{"formula": "clinopyroxene magnesium metagermanate", "case": "with the lattice vectors of MgSiO₃", "xc": "GGA-PBE", "hole eff. mass (directional harmonic avg.) [m_e]": 3.528}
{"formula": "AuCl₄Ga", "sg": "No. 12", "xc": "PBE+D3(BJ)", "remark": "doubtful", "hole eff. mass (directional harmonic avg.) [m_e]": 3.354}
{"formula": "Cs2ScTlCl6", "sg": "Fm-3m", "case": "+0.8% biaxial strain in the (001) plane", "xc": "GGA-PBEsol", "hole eff. mass (directional harmonic avg.) [m_e]": 0.664, "E_strained − E_unstrained [meV atom⁻¹]": 0.521, "average of the two in-plane principal stresses (tension taken as positive) [GPa]": 0.408}
{"formula": "AlIn₃O₆", "sg": "No. 8", "xc": "GGA-PBE", "remark": "doubtful", "hole eff. mass (directional harmonic avg.) [m_e]": 3.111}